First-principles data

PBE+D3(BJ) gives trigonal Se2 V1 (P-3m1) (under biaxial strain of +2.25% in the (0001) plane, other dimensions fixed) a net magnetic moment μ of 0.00 μB per atom.